First-principles data

compound, space group, theory, remark, energy of mixing from CaAuAs and CaAuP in the P63mc structure [meV/atom]
Ca2Au2AsP, #12, LDA, doubtful: it includes the strain energy of another functional's geometry, 1.239